HSE06 hybrid DFT gives Li4AgCuAs2 (#160) a calculated band gap of 0.69 eV.